Q: What does Boltzmann equation in r2SCAN give for tetragonal CuCd$_{2}$GaSe$_{4}$ (I-42m)?
A: The ratio of coherence conductivity κ$_{c}$ to total lattice thermal conductivity κ$_{L}$ at room temperature (BTE with the r2SCAN functional) is 3.34 %, the ratio of κ$_{L}$ in the most conductive direction to that in the least conductive at room temperature (Boltzmann transport, r²SCAN) is 1.07, the lattice thermal conductivity along the least conductive direction at room temperature (BTE, r2SCAN) is 3.57 W m-1 K-1, the mean relative spectral width of the phonon modes at room temperature from Boltzmann transport theory at the r²SCAN level is 3.02 %, the mean κ$_{lat}$ at room temperature obtained by solving the phonon Boltzmann equation with r2SCAN force constants is 3.73 W m-1 K-1 and the r2SCAN orientationally averaged lattice thermal conductivity κ$_{lat}$ for 20 nm grains at room temperature is 1.07 W m-1 K-1.

Task: estimate the r2SCANh result for ZrSiO4 (I41/amd).
Answer: magnetic moment 0.00 μB/atom

Q: What does GGA-PBEsol give for orthorhombic Li$_{6}$Au(221) (Cmcm)?
A: The γ$_{surf}$ is 0.58 J/m2.

Q: What does r2SCAN, from the optical spectrum give for hexagonal Er$_{5}$Ge$_{3}$C (P6$_{3}$/mcm)?
A: The intraband plasma energy ħω_p is 2.03 eV.

Task: estimate the r2SCAN meta-GGA result for Ba3MgNb2O9 (P-3m1).
Answer: BTE-calculated LTC along the a axis at room temperature using r2SCAN 5.27 W m-1 K-1, κ$_{ph}$(300 K) parallel to b from the Peierls–Boltzmann equation at the r²SCAN level 5.27 W m-1 K-1, c-axis lattice thermal conductivity at room temperature from the Boltzmann transport equation with r2SCAN 4.84 W m-1 K-1, thermal-conductivity-weighted median phonon mean free path at room temperature from r2SCAN BTE calculations 33.7 nm, isotopically pure average lattice thermal conductivity at room temperature (r2SCAN, BTE) 5.15 W m-1 K-1 and four-phonon scattering fraction for heat-carrying modes at room temperature from the Boltzmann transport equation with r2SCAN 6.2 %

Task: estimate the r2SCAN, from the Fermi surface result for MoZn3 (Pm-3m).
Answer: average plasma frequency ω$_{p}$ 4.01 eV

Task: estimate the r2SCAN meta-GGA result for monoclinic La$_{2}$Zr$_{3}$Si$_{4}$(30-2) (P2$_{1}$/c).
Answer: workfunction 3.32 eV

Q: What does r2SCAN+rVV10 give for rhombohedral ordered Bi$_{2}$Te$_{1.5}$S$_{1.5}$(11-20) (R3m)?
A: The γ$_{surf}$ is 0.56 J/m2.